Compound & System & Functional & Remark & Result \\
\hline
gaseous SiF2(Me-amd) & name: (N,N'-dimethylacetamidinato)difluorosilicon & ωB97M-V//ωB97X-D3(BJ) & not checked against measurements & adiabatic electron affinity (the anion is rearranged) 1.79 eV \\
gaseous NHEt & name: ethylaminyl radical & PBE0-D3(BJ)//ωB97X-D3(BJ) & this method's mean absolute error is over its lab check's limit & adiabatic electron affinity 0.41 eV \\
gaseous NbO(OMe) & name: methoxooxoniobium & r²SCAN-D4//ωB97X-D3(BJ) & not checked against measurements; a ground state's spin is unsure & adiabatic electron affinity 1.04 eV; anion vertical detachment energy 1.25 eV \\
gaseous SF & name: sulfur monofluoride & PBE0-D3(BJ)//ωB97X-D3(BJ) & this method's mean absolute error is over its lab check's limit & adiabatic electron affinity 2.13 eV \\